HSE06 predicts that substitutional chromium on the aluminum site in aluminum nitride (AlN) (charge -1, spin 2, about C3v symmetry, nucleus: Al with 4 N at 1.86 to 1.91 Å, 3.08 Å from the atom with the most spin, mean of 3 alike) has a ²⁷Al C_Q of -3.91 MHz, an electric field gradient asymmetry parameter of 0.85, an atomic spin population (Voronoi partitioning) of 0.010 electrons, a spin-up minus spin-down s occupation in the atom's PAW sphere of 0.002 electrons, a spin-up minus spin-down p occupation in the atom's PAW sphere of 0.003 electrons and an atomic d spin population ρ_d (PAW sphere) of 0.001 electrons.